According to r2SCAN meta-GGA, cubic Laves phase SrPd₂ (Fd-3m, cubic) has a lowest optical phonon at the zone centre (negative if imaginary) of 80.90 cm⁻¹.
According to rev-vdW-DF2, InGa2PBi2 (I-4m2) (-3% biaxial strain in the (001) plane) (remark: doubtful: the average over energy may be far from the value at the Fermi level itself, and can even change the other way) has a density of states within about 0.2 eV of the Fermi level of 0.190 states/eV per atom.
At the DFT (PBE) level, HgIn (R-3m, rhombohedral) (-2.25% biaxial strain in the (0001) plane) shows a density of states within about 0.2 eV of the Fermi level of 0.447 states/eV per atom, a mean Fermi velocity of 12.12 10⁵ m/s and a mean in-plane stress, positive in tension of -0.437 GPa.
According to PBEsol+U, huntite-type LaFe₃B₄O₁₂ (+1.5% biaxial strain in the (0001) plane) (remark: not the ground state) has a largest spin moment on one atom of 4.257 μB.
In the lab, unstrained TiO2 (rutile, P42/mnm) shows a smallest direct gap of 3.2 eV. According to HSEsol, rutile (titania) (+2.4% uniaxial strain along [001]) has a theoretical smallest direct gap of 3.217 eV.
According to PET-OMat-S (machine-learned potential), La₂RuAlO₆ (P4/mmm, tetragonal) has an elastic constant C44 of 30.16 GPa.
At the MACE-MPA-0 (machine-learned potential) level, InLiSe (P4/mmm) shows a volume of 26.3 Å³/atom.
According to rev-vdW-DF2, SnSSe (P3m1, trigonal) (-1.2% biaxial strain in the (0001) plane) has an energy relative to the unstrained cell of 2.905 meV/atom and a mean in-plane stress, positive in tension of -1.564 GPa.